Formula & Case & Method & Remark & Result \\
\hline
bare InP (110) substrate & surface P atom (bonded to 2 F and N of the adsorbate; 0.8 Å above the adsorbate-free surface's top heavy atom) beside reacted NF3 (split into N (on In and P), 2 × F (on P) and F (on In)), coverage 0.68 per nm² & r2SCAN ΔSCF on r2SCAN+rVV10 geometries & its lab check passed, but had no case like this; other products may be lower & core-level P 2p3/2 binding energy (from the vacuum level of the adsorbate-free surface, calibrated to one measured line) 137.71 eV; core-level P 2p3/2 binding-energy shift (relative to the substrate's own line) 4.39 eV; initial-state part of the P 2p3/2 shift (relative to the substrate's own line) 2.57 eV; final-state (screening) part of the P 2p3/2 shift (relative to the substrate's own line) 1.82 eV \\
SiO2 on Ge(001) & added P atom (bonded to 1 O at 1.61 Å and 2 Ge at 2.39 to 2.40 Å; 0.6 Å into the Ge from the interface) at a Ge dangling bond (backed by two Ge and one O) with P in place of the Ge (charge 0; 0.6 Å into the Ge from the interface) in a stack & PBEsol ΔSCF on HSE06 geometries & atoms' shifts narrowly missed their lab check; one small model of the interface & core-level P 2p3/2 binding energy (from the valence band maximum of Ge, calibrated to one measured line) 130.30 eV \\
bare Cu(100) & P atom (bonded to 3 H, and to Cu of the surface) of intact adsorbed PH3, coverage 0.99 per nm² & RPBE ΔSCF on r2SCAN+rVV10 geometries & its lab check passed, but had no case like this & core-level P 2p3/2 binding energy (from the Fermi level, calibrated to one measured line) 131.05 eV \\